Calculated properties

formula, symmetry, functional, ΔH_f [eV/atom]
PbCs4CTe, "R3m, #160", DFT (PBE), 0.03